Computed values

r2SCAN+rVV10 with HSE06 band edges predicts that the PbS(100)/IrAs3(100) interface has a barrier height for holes going from the film to the substrate of -0.32 eV.
r2SCAN+rVV10 with HSE06 band edges predicts that Pbam Y4C5(010) on I41/a BaMoO4(101) (remark: this method failed a lab check: a barrier's change between two metals on one substrate) has an n-type SBH of 0.35 eV and a p-type SBH of 5.17 eV.
r2SCAN+rVV10 with HSE06 band edges predicts that the ZnAl2O4(001)/Au(111) interface has an n-type SBH of 3.20 eV.
r2SCAN with HSE06 band edges predicts that a Re3B/diamond(001) Schottky contact (remark: this method failed its lab check) has an n-type SBH of 4.31 eV and a p-type SBH of 0.98 eV.
r2SCAN+rVV10 with HSE06 band edges predicts that the NaF(110)/W(110) interface has an n-type SBH of 2.70 eV.
r2SCAN predicts that a Hf2Ni/6H-SiC(000-1) Schottky contact has an interface energy of 0.72 J/m2.
r2SCAN gives a Nb3Ir/c-BN(110) Schottky contact an interface energy of 3.93 J/m2.
r2SCAN+rVV10 gives a ZrOS(100)/LaOS(201) stack a work per unit area to separate the interface into two free surfaces of 1.69 J/m2, a shortest nearest-neighbor distance across the interface of 1.95 angstrom and an interfacial dipole of 0.56 eV.
r2SCAN gives a LaB6/AlN(10-10) Schottky contact an interface energy of 2.38 J/m2.
r2SCAN+rVV10 predicts that a W2C(010)/Ta2O5(110) stack (remark: this method failed a lab check: work of separation) has a work per unit area to separate the interface into two free surfaces of 2.08 J/m2.
r2SCAN+rVV10 gives a Ti5Si4(001)/ZrB2(11-20) stack a work per unit area to separate the interface into two free surfaces of 3.87 J/m2, a shortest nearest-neighbor distance across the interface of 2.00 angstrom and a Φ(film) − Φ(substrate) of -0.52 eV.
r2SCAN+rVV10 with HSE06 band edges predicts that a bilayer with PtSe2 on top of ZrSe3 has a barrier height for electrons going from the bottom layer to the top layer of 0.488 eV.
r2SCAN+rVV10 predicts that I4/mmm WSi2(001) on Fm-3m BaTe(100) has a shortest nearest-neighbor distance across the interface of 2.67 angstrom and an interfacial dipole of 1.34 eV.
r2SCAN+rVV10 predicts that C2/m TaAs2(20-1) on P63/mmc Sc2O2S(0001) has a shortest nearest-neighbor distance across the interface of 2.06 angstrom and an interfacial dipole of 1.34 eV.
r2SCAN+rVV10 predicts that a Fe4N(110)/GeSe(001) stack (remark: this method failed a lab check: work of separation) has a work per unit area to separate the interface into two free surfaces of 1.95 J/m2.
r2SCAN+rVV10 predicts that an AlB2-type YSi2(10-10)/RuP2(101) stack has a shortest nearest-neighbor distance across the interface of 2.24 angstrom and an interfacial dipole of -0.26 eV.
r2SCAN+rVV10 gives a Ni3Ge(100)/Hf2N2S(01-11) stack (remark: this method failed a lab check: work of separation) a work per unit area to separate the interface into two free surfaces of 2.72 J/m2.
r2SCAN gives amorphous La0.8Ga0.2O1.5 in contact with GaN (remark: a learned potential made the glass) an insulator density of 5.896 g/cc and an ε∞ of the gate dielectric of 4.000.
HSE06 + SOC gives Al0.125Ga0.875Sb/In0.125Al0.1875Ga0.6875Sb on GaSb(001) a barrier height for electrons going from the first layer to the second layer of 0.023 eV, a barrier height for holes going from the first layer to the second layer of -0.022 eV, a computed energy gap of the first layer of 0.716 eV and a computed energy gap of the second layer of 0.717 eV.
r2SCAN+rVV10 predicts that Fd-3m ZrMo2(110) on Fdd2 Au2O3(010) (remark: this method failed a lab check: work of separation) has a work per unit area to separate the interface into two free surfaces of 7.95 J/m2.
r2SCAN+rVV10 predicts that a Co2FeAl(111)/BaSe(100) stack has a shortest nearest-neighbor distance across the interface of 2.51 angstrom and an interfacial dipole of 1.64 eV.
r2SCAN+rVV10 predicts that a TaN(10-10) [P-62m]/ZnAl2O4(111) stack has a shortest nearest-neighbor distance across the interface of 1.90 angstrom.
r2SCAN+rVV10 with HSE06 band edges predicts that the ZnAl2Te4(100)/CaHBr(001) interface has a barrier height for holes going from the film to the substrate of 1.27 eV and a barrier height for electrons going from the substrate to the film of -1.68 eV.
r2SCAN+rVV10 predicts that the PbF2(111)/Pb(111) interface has an interface spacing of 2.82 angstrom.
r2SCAN with HSE06 band edges predicts that CrB on c-BN(001) (remark: this method failed its lab check) has an n-type SBH of 3.35 eV and a p-type SBH of 2.43 eV.
r2SCAN predicts that crystalline Hf3Cd on amorphous Al2O3 with 4.5 O/nm² between them (remark: a learned potential made the glass) has a workfunction of the detached gate metal of 3.906 eV and a rigid work of separation of 2.843 J/m2.
r2SCAN+rVV10 gives a KCl(100)/CaCd2As2(0001) stack a work per unit area to separate the interface into two free surfaces of 0.31 J/m2, a shortest nearest-neighbor distance across the interface of 2.89 angstrom and an interfacial dipole of -0.93 eV.
r2SCAN+rVV10 with HSE06 band edges predicts that the YPtSb(110)/cubic ZnS(110) interface has a barrier height for holes going from the film to the substrate of 2.24 eV and a barrier height for electrons going from the substrate to the film of -0.52 eV.
r2SCAN with HSE06 band edges gives Sc5Si3 on Si(110), with segregated Ca (remark: this method failed its lab check) an n-type SBH of 0.17 eV and a p-type SBH of 0.95 eV.
r2SCAN+rVV10 predicts that P-3m1 PtSe2(0001) on Cmcm La3TaO7(110) has a shortest nearest-neighbor distance across the interface of 2.71 angstrom and an interfacial dipole of 0.81 eV.
r2SCAN+rVV10 with HSE06 band edges gives the CoAsS(010)/PtP2(100) interface a barrier height for holes going from the film to the substrate of -0.27 eV and a barrier height for electrons going from the substrate to the film of -0.24 eV.
HSE06 predicts that P-4m2 AlInP2(001) [zincblende (100)] on I-42d ZnSiAs2(100), fit 4 (remark: not checked against measurements) has a barrier height for holes going from the film to the substrate of -0.51 eV and a barrier height for electrons going from the substrate to the film of -0.02 eV.